crystal  symmetry  system  functional  remark  theoretical band gap [eV]
Cu2HgGeS2Te2  C2  -  PBEsol+D3(BJ)  -  0.00
WMo2S5Te  P3m1  +0.5% equibiaxial strain in (0001)  GFN1-xTB (tight binding)  doubtful: it relaxed to a cell whose proportions differ from the given one's by over 8%  0.29